crystal  space group  theory  largest long-lived d-shell local moment in the paramagnetic state [μB]  highest instantaneous on-site magnetic moment of the d electrons [μB]  QP mass enhancement
Ti2CoCu  P4/mmm, no. 123  PBEsol+DMFT  0.433  1.658  1.387